DFT results

With r2SCAN meta-GGA, we obtain for cubic MgO₂ a total magnetic moment per atom of 0.00 μB/atom.
Calculations on PtSnS4 (P2/c) with r2SCAN+rVV10 yield a total magnetic moment per atom of 0.00 μB/atom.
Calculations on CdGe2Se (Pmn21) with HSE06 hybrid DFT yield a total magnetic moment per atom of 0.00 μB/atom.
Calculations on MoSi (P6̄m2) with r2SCAN meta-GGA yield a total magnetic moment per atom of 0.00 μB/atom.
With r2SCAN meta-GGA, we obtain for TiNb4MoAlSn (Pmm2) a total magnetic moment per atom of 0.00 μB/atom.
With r2SCAN meta-GGA, we obtain for CaGe₂ (P3̄m1) a total magnetic moment per atom of 0.00 μB/atom.
With GGA-PBEsol, we obtain for Bi3Rh3O11 (Pn-3) (remark: the magnetic order is undecided) a total magnetic moment per atom of 0.06 μB/atom.
With r2SCAN+rVV10, we obtain for calcite-type GaBO₃ (R3̄c) a total magnetic moment per atom of 0.00 μB/atom.
With r2SCAN+rVV10, we obtain for Ti₅Ru₅Sb (P3m1) a total magnetic moment per atom of 0.00 μB/atom.
With r2SCAN+U, we obtain for La3Mo2O10 (P1) (remark: the magnetic order is undecided) a total magnetic moment per atom of 0.07 μB/atom.
Calculations on CsAl₂I₆F (Pa3̄) with r2SCAN meta-GGA yield a total magnetic moment per atom of 0.00 μB/atom.
With r2SCAN meta-GGA, we obtain for SrMg₂N₂ (P3̄m1) a total magnetic moment per atom of 0.00 μB/atom.